Calculated properties

Calculations on a Si atom (bonded to 1 H at 1.48 Å, 2 Si at 2.34 to 2.36 Å and 1 Ge at 2.39 Å; bonded to the added H; 1.5 Å into the Si0.75Ge0.25 from the Si0.75Ge0.25/SiO2 interface at the channel's upper face) at a Si vacancy with added 3 H (charge 0; spin moment 1 μB; 2.9 Å into the Si0.75Ge0.25 from the Si0.75Ge0.25/SiO2 interface at the channel's upper face) in a stack of HfO2/SiO2 on Si0.75Ge0.25(001) pseudomorphically strained to Si with HSE06 (remark: one small model of the interface; the alloy is an ordered stand-in) yield a ground-state IAO charge of Si of -0.06 e.

Calculations on a Si atom (bonded to 3 C at 1.80 Å; 0.0 Å from the defect's centre; 0.6 Å into the 4H-SiC from the interface) at a Si dangling bond (backed by three C) (charge +1; 0.6 Å into the 4H-SiC from the interface) in a stack of SiO2 layer on the 4H-SiC(1-100) surface with HSE06 (remark: one small model of the interface) yield a ground-state IAO charge of Si of 1.21 e.

With HSE06, we obtain for an added Si atom (bonded to 4 N at 1.71 to 1.80 Å; 6.8 Å into the amorphous Si3N4 from the interface) at interstitial Si (charge +2; 6.8 Å into the amorphous Si3N4 from the interface) in a stack of SiO2-covered Si3N4 (remark: one small model of the interface; includes a wider rearrangement of the stack; a bond of the stack has broken) a ground-state IAO charge of Si of 1.51 e.

Calculations on a Si atom (bonded to 3 O at 1.63 to 1.65 Å and 1 B at 2.02 Å; bonded to the added B; 0.3 Å into the Si from the interface) at a Si dangling bond (backed by three Si, a model of the Pb1 centre) with B in place of the Si (charge -1; spin moment 1 μB; 1.0 Å into the Si from the interface) in a stack of SiO2 on Si(001) with HSE06 (remark: one small model of the interface) yield a ground-state IAO charge of Si of 1.51 e.